DFT results

Q: What does ωB97X-D3(BJ) give for the gas-phase protolysis RhF5I + HI → RhF4I2 + HF (remark: a species has a lower, rearranged form)?
A: The interatomic distance R(Rh-I) of the newly created bond in the first product is 2.57 Å, the Mayer bond order (MBO) of the newly formed Rh–I bond in the first product is 0.69 and the Hirshfeld stockholder charge on the first product's rhodium atom is 0.55 e.